Computed values

HSE predicts that a pair made of substitutional fluorine on the oxygen site and substitutional tantalum on the hafnium site in HfZrO4 [Pc] (an ordered alloy, in its lowest form at each charge) (remark: the pair may not be bound; its two charges lie on unlike sites or axes; not checked against measurements) has a transition level ε(2+/+) measured from the VBM of 4.44 eV, a pressure coefficient of the (+2/+1) charge transition level with respect to the valence band edge of 1 meV/GPa and a pressure coefficient of the depth of the (+2/+1) charge transition level below the conduction band edge of 10 meV/GPa. HSE06 ΔSCF on r²SCAN+rVV10 geometries predicts that a Si atom (bonded to N and 3 C) of intact adsorbed SiMe3(NMe2) on a-Ta2O5 with OH coverage of 4.7 nm⁻² (coverage 0.79 per nm²) (remark: not checked against measurements; one small patch, and a learned potential made the glass; the surface is metastable, as it has a lower form; at best metastable, as a reacted form is lower) has a Si 2p3/2 core-level shift (CLS) referenced to Si with one N and 3 C neighbors in the free SiMe3(NMe2) molecule of -0.59 eV. RPBE//rev-vdW-DF2 predicts that CH2OH adsorbed on a (10-15) ruthenium surface already carrying 1.8 acetylacetonate groups per square nanometer (1.69 nm² cell, acac: acetylacetonate) (remark: the same calculation in rev-vdW-DF2 missed its lab check on clean surfaces) has an E_form (ref. CH4(g), H2O(g), H2(g)) of 1.12 eV. HISS + transition-state theory with a kT/h prefactor gives a Si dangling bond (backed by two Si and one Ge, a model of the Pb1 centre) near the interface of SiO2 on Si0.5Ge0.5(001) strained to Si (1.0 Å into the Si0.5Ge0.5 from interface 1, total charge 0, reaction: Si• + HF → Si-F + H) (remark: one path at one site in one model; a route with other bond changes is lower; the released atom ends up bonded, not free; not checked against measurements) an order of magnitude, log10(k/s⁻¹), of the forward rate with zero-point vibrational energy correction at 125 °C of -10.0, an order of magnitude, log10(k/s⁻¹), of the forward rate with zero-point vibrational energy correction at 400 °C of -0.4, a base-10 logarithm of the reverse rate constant (s⁻¹) including zero-point energy at 125 °C of -7.0 and a base-10 logarithm of the reverse rate constant (s⁻¹) including zero-point energy at 400 °C of 1.4. GGA-PBEsol gives the band of the O-H stretch of OH bonded to Ga and In (one mode per cell) at the reacting site after the step O-SiH2(NHtBu)* + H2O → O-SiH2(OH)* + tBuNH2 (earlier: SiH2(NHtBu)2 binds at O-H and loses NHtBu as tBuNH2) on a-InGaZnO4 surface at a coverage of 6.9 OH/nm² (1.2 nm² cell) (remark: not checked against measurements; one small patch, and a learned potential made the glass; the product may have lower forms; rough, from few k-points) an absolute IR intensity A per cell (E ∥ surface, both directions summed) of 100 km/mol. RPBE//rev-vdW-DF2 gives the decomposition of surface-bound HCOOH to surface-bound CHOH and O on Mo(110) with 4.5 coadsorbed N(CH3)2 per nm² (1.12 nm² cell) (remark: the layer rearranges into a higher form than its reference, and a lower one may exist) a reverse barrier referenced to the products adsorbed separately of 1.63 eV and a difference in gas-referenced transition-state energy between the covered and clean surfaces (covered − clean) of 0.96 eV. r²SCAN gives tin diffusing by the vacancy mechanism in orthorhombic MoN [Pnma] (on Mo's site, paired with a vacancy of Mo, axes b < c < a) (remark: not checked against measurements; the perfect host can distort, which makes this less sure; a structure wasn't relaxed in its final electronic state) a vacancy–solute binding energy, positive for attraction of 1.14 eV. RPBE//rev-vdW-DF2 predicts that the reaction Si2H6* → 2 SiH3* on Si-terminated PtSi(011) (axes b < a < c) precovered with 3.8 CH3 per nm² (1.58 nm² cell) (remark: the reactant is unbound in this method, so this means little) has a reaction barrier measured from the adsorbed reactant of 0.92 eV. HSE gives substitutional cobalt on the silicon site in sinoite (Si2N2O) (charge 0, spin 5/2, about C1 symmetry, nucleus: N with 2 Si at 1.72 Å and 1 Co at 1.81 Å, 1.81 Å from the atom with the most spin) an atomic p spin population ρp (PAW sphere) of 0.298 electrons. rev-vdW-DF2 gives Pt(CH3)2(CO) adsorbed on Pt(111) a minimum Pt-Pt bond length between adsorbate and surface of 2.63 Å, a closest C(ads)–Pt(surf) contact of 1.97 Å, a longest Pt-C bond length in the adsorbate of 2.08 Å and a r(C–O) within the adsorbate of 1.18 Å. HSE predicts that Si dangling-bond defect of the Si_2O≡Si type near the interface of HfSiO4 on Si(001) (0.7 Å into the Si from interface 1, the upper (001) face of Si against HfSiO4, total charge -1, reaction: Si-H + H in a bond of the channel → bare Si + H2) (remark: one path at one site in one model; the bonds that change differ from those named; the reactants have a lower arrangement; this method missed its lab check) has an energy of the initial state relative to the neutral dangling bond alone, H2 in the gas and an electron at the conduction edge of Si of -0.42 eV. r²SCAN + T-matrix and Boltzmann transport predicts that substitutional tantalum on the gallium site in zinc blende GaAs [F-43m] (charge +1, 1 unpaired electron, no free-carrier scattering, 1e20 defects/cm³) (remark: this method missed its lab check on dopants that give free carriers; the defect's scattering is probably a little low; leaves out scattering by the defect's spin or reorientation; the force constants are rough; sensitive to a small gap between the defect's levels) has a drop in κ_lat at T = 300 K of 54 % and an increase in thermal resistivity at 300 K of 28 m K/kW. GGA-PBEsol gives the band of the umbrella of CH3 bonded to Si (3 modes per cell) at the reacting site before the step O-SiMe3* + Al2Me6 → O-Al2Me5* + SiMe4 (earlier: SiMe3(NMe2) binds at O-H and loses NMe2 as HNMe2) on (101) surface of α-cristobalite SiO2 with 4.9 Q³ silanols/nm² (1.6 nm² cell) (remark: such values missed their lab check in r2SCAN+rVV10) an ω_harm (intensity-weighted mean) of 1216 cm⁻¹. LAK ΔSCF on r²SCAN geometries gives a Ga atom (with a share of the trapped electrons; neighbours O at 1.88, 1.93 and 2.01 Å; nearest metal Zn at 2.54 Å; 1.52 Å from the defect) at an O vacancy (charge 0; the missing O was bonded to 1 In, 2 Ga and 1 Zn; nearest metals Ga at 1.5 Å, Zn at 1.8 Å, In at 2.3 Å, Ga at 2.8 Å and Zn at 3.1 Å) in amorphous oxide with a metal composition of In:Ga:Zn = 1:4:1 (remark: not checked against measurements; a learned potential made the glass) a Ga 2p binding energy relative to the average for gallium in the defect-free film of -0.50 eV. LAK on r²SCAN geometries gives an O atom (bonded to 3 In; 3.68 Å from the defect) at interstitial H (charge +1; as a hydroxyl; nearest metals Zn at 2.5 Å, Zn at 2.5 Å, Zn at 2.7 Å, Zn at 2.7 Å and In at 2.8 Å) in amorphous In-Zn-O with In:Zn = 1:2 (remark: such values missed their lab check; a learned potential made the glass; the sign means little, as η is near 1) a NQCC C_Q for ¹⁷O of -5.25 MHz. ωB97X-D3(BJ) predicts that the product complex of the gas-phase ligand exchange Pt(CH3)Cl(CO)2 + Al(CH3)3 → Pt(CH3)2(CO)2 + Al(CH3)2Cl (singlet) has a length of the Pt–Cl bond that is cleaved in the reaction of 3.56 Å, a Mayer bond order (MBO) of the Pt–Cl bond cleaved during the reaction of 0.04, a length of the Al–C bond that is cleaved in the reaction of 3.50 Å, a Mayer bond order (MBO) of the Al–C bond cleaved during the reaction of 0.03, a Pt-C internuclear distance for the bond formed in going from reactants to products of 2.07 Å and a MBO(Pt–C) for the bond formed during the reaction of 0.92. RPBE//r²SCAN+rVV10 gives the etch reaction CrF3(s) + 2 Hhfac(g) → CrF(hfac)2(g) + 2 HF(g) of bulk CrF3 [R-3c] (remark: only r2SCAN+rVV10 has a lab check's verdict) a net reaction energy per atom removed of 0.86 eV. HSE gives a pair made of substitutional aluminum on the hafnium site and substitutional indium on the hafnium site in monoclinic HfO2 (charge -1, spin 1/2, about C1 symmetry, nucleus: Hf with 7 O at 2.03 to 2.29 Å, 2.13 Å from the atom with the most spin) (remark: this charge is never the stable one; the isotropic part lacks core polarization) a Hf-177 isotropic HFCC of -24.1 MHz and a dipolar ¹⁷⁷Hf hyperfine coupling constant T (A∥ = a_iso + 2T) of 0.72 MHz. ωB97M-V/SMD//B3LYP-D4 with 12 explicit outer waters and a learned potential's vibrations predicts that the aqueous conversion of [As(C3H3O4)2(OH)4]⁻ (octahedral, singlet, ligand bound by 2 carboxyl O, protonated at carboxyl O ×2) to [As(C3H2O4)(C3H3O4)(OH)3]⁻ (octahedral, singlet, ligand bound by 3 carboxyl O, protonated at carboxyl O) (balanced by liquid water; ligand, in any protonation state: malonate) (remark: not checked against measurements; unsure by about 10 kJ/mol) has a standard-state Gibbs free energy change (25 °C) of 25.0 kJ/mol. HSE06 on r²SCAN geometries predicts that a Ga atom (bonded to 4 O at 1.83 to 1.89 Å) (the lower in coupling of 2 such) in amorphous Ga-Zn-O with Ga:Zn = 1:2 (defect-free, quenched sample 5) (remark: such values missed their lab check; a learned potential made the glass) has a ⁷¹Ga quadrupole coupling C_Q (eQV_zz/h) of -7.4 MHz. HSE06 on r²SCAN geometries predicts that an O atom (bonded to 1 In, 1 Ga and 1 Zn; 2.57 Å from the defect) at an O vacancy holding two H (charge +2; as one H on metal and a hydroxyl; the missing O was bonded to 2 In, 1 Ga and 1 Zn; nearest metals Zn at 1.8 Å, Ga at 1.9 Å, In at 2.8 Å, In at 2.8 Å and In at 3.2 Å) in amorphous oxide with a metal composition of In:Ga:Zn = 3:2:1 (remark: such values missed their lab check; a learned potential made the glass) has a NQCC C_Q for ¹⁷O of 3.34 MHz. PBEsol on HSE06 geometries gives a pair made of substitutional fluorine on the nitrogen site and substitutional fluorine on the nitrogen site in wurtzite GaN (charge +1, spin 1/2, about C1 symmetry, nucleus: N with 4 Ga at 1.94 to 1.95 Å, 1.95 Å from the atom with the most spin) (remark: this charge is never the stable one; the sign means little, as η is near 1) a ¹⁴N nuclear quadrupole coupling constant of 0.26 MHz. r²SCAN+rVV10 gives interstitial Ar in monoclinic As2Se3 [P21/c] an argon Bader net charge at a total defect charge of 0 of -0.06 e and an argon Bader net charge at a total defect charge of -2 of -0.06 e. harmonic transition-state theory on RPBE//rev-vdW-DF2 predicts that the surface reaction TaF5* → TaF4* + F* on aluminum-terminated Al3Ta(110) precovered with 7.2 CH3/nm² (1.4 nm² cell) (remark: an adsorbed state may be short-lived; the layer has a lower arrangement that the search missed; the saddle has no imaginary mode on a rigid slab; the layer rearranges into a lower form than its reference; may be too fast, as any rise to the separated fragments isn't counted; the reactant is unbound in this method, so this means little) has a 200 °C forward rate constant, log10(k/s⁻¹) of 9.8, a 300 °C forward rate constant, log10(k/s⁻¹) of 10.3 and a 400 °C forward rate constant, log10(k/s⁻¹) of 10.7.